DFT results

We ran HSE on a neutral Ag-on-Mn antisite defect in InMnAgTe3 [P1, no. 1] (36 atoms per supercell) and found that its calculated maximum gap around the Fermi energy is 1.030 eV, its calculated occupied-unoccupied gap is 0.000 eV, its net μ_spin per cell is 4.027 μ_B and its maximum local spin moment is 4.473 μ_B.
When a Ba-on-Sr substitution in SrGeP2 [I-42d, no. 122] (1 out of 8) is calculated with HSE, the calculated maximum gap around the Fermi energy is 1.342 eV and the calculated occupied-unoccupied gap is 1.342 eV.
When an Au-on-Cu substitution in Cu2CaO4 [I41/a, no. 88] (1 out of 8) is calculated with r²SCAN (remark: doubtful: two programs disagree under PBEsol), the calculated maximum gap around the Fermi energy is 0.883 eV and the calculated occupied-unoccupied gap is 0.883 eV.
We ran PBE0 on a F-on-O substitution (3-fold site) in CoSO4 [Pnma, no. 62] (1 out of 32) (remark: not the ground state) and found that its calculated maximum gap around the Fermi energy is 2.646 eV, its calculated occupied-unoccupied gap is 0.675 eV, its net μ_spin per cell is 23 μ_B and its maximum local spin moment is 2.701 μ_B.
When a neutral S vacancy in ordered Mg0.5Zn0.5S [I-42d, no. 122] (32 atoms per supercell) is calculated with DD-r2SCANH, the calculated maximum gap around the Fermi energy is 3.599 eV and the calculated occupied-unoccupied gap is 3.599 eV.
When Cu2AgPS4 [Pmn21, no. 31] is calculated with DD-PBE0+SOC, the calculated maximum gap around the Fermi energy is 2.123 eV and the calculated occupied-unoccupied gap is 2.123 eV.
When InPS2Se2 [P1, no. 1] is calculated with DD-r2SCANH, the calculated maximum gap around the Fermi energy is 3.364 eV and the calculated occupied-unoccupied gap is 3.364 eV.
We ran HSE on CdGa2SnO6 [C2/c] and found that its calculated maximum gap around the Fermi energy is 3.306 eV and its calculated occupied-unoccupied gap is 3.306 eV.